Task: estimate the r2SCAN result for Bi4Sn3O12 in I4/mmm (remark: doubtful: it includes the strain energy of another functional's geometry).
Answer: heat of formation -1.49 eV per atom

Q: What does MACE-MPA-0 (machine-learned potential) give for SnInO$_{4}$ in #119?
A: The heat of formation is -1.36 eV per atom.

Q: What does rVV10 give for C10H8Br2Cl2Sb2Pt in P-1?
A: The heat of formation is -0.01 eV per atom.

Q: What does PET-MAD-S 1.6 (machine-learned potential) give for V$_{12}$PbAs$_{3}$ in #202?
A: The heat of formation is -0.34 eV per atom.